DFT results

When Sr3SnHf2O9 in #123 (at a pressure of 1.5 GPa) is calculated with TPSS, the electron effective mass is 0.42 m_e.